Simulation summary

When PbPdSe2O6 (C2/c, No. 15) is calculated with r2SCAN, the volume is 16.1 Å³ per atom.
When KNiO6I (P312) (+2.4% uniaxial strain along [0001]) is calculated with HSE06 (remark: doubtful: two programs disagree under PBEsol), the cell length a is 4.926 Å and the longest O bond length in the first coordination shell is 1.871 Å.
When MnNi5Cu6 (Immm, No. 71) (under an applied pressure of 9 GPa) is calculated with r2SCAN+rVV10, the electronic density of states near the Fermi level (within about 0.4 eV) is 0.815 states/eV per atom, the spin polarisation of the electronic states near the Fermi level is -40.60 % and the maximum spin magnetic moment on a single atom is 3.756 μB.
When Ba2InSbP (P2_1/m, No. 11) (under an applied pressure of 1 GPa) is calculated with HSE06, the electronic density of states near the Fermi level (within about 0.2 eV) is 0.348 states/eV per atom.